orthorhombic Co2 Ge7 Y3 (Cmmm) | r2SCAN meta-GGA | reflectance (450 nm): 53 % | reflectance (550 nm): 56 % | reflectance (633 nm): 54 % | reflectance (650 nm): 54 %
HfRhSn (P-62c) | r2SCAN meta-GGA | permittivity at 633 nm (ε1): 12 | permittivity at 633 nm (ε2): 23